First-principles data

We ran r2SCAN on Ni6BeSi2 (P-62m) (no spin) and found that its atomic volume is 10 Å³ per atom.

When Na2AgBiO4 (P2/c) is calculated with r2SCAN, the magnetization M is 0.0 Bohr magnetons per atom.

When FeCoAl (Cmmm) is calculated with r2SCAN, the magnetization M is 1.2 Bohr magnetons per atom.

When NpKO3 (Pm-3m) is calculated with r2SCAN, the crystal density is 6.87 g/cc and the cohesive energy of the solid is 5.72 eV atom⁻¹.

When NiRb2Cl5 (P4/mmm) is calculated with r2SCAN+U+rVV10, the ΔHf is -1.5 eV atom⁻¹.

When W3ReSi8 (P4/mmm) is calculated with r2SCAN, the modulus of rigidity (G) is 189.4 GPa and the elastic modulus is 449 GPa.

We ran HSE06+D3 on CdHg4O5 (Imm2) and found that its atomic volume is 15 Å³ per atom.

When WHoN3 (Pnma) is calculated with PBE, the ΔHf is -1.0 eV atom⁻¹.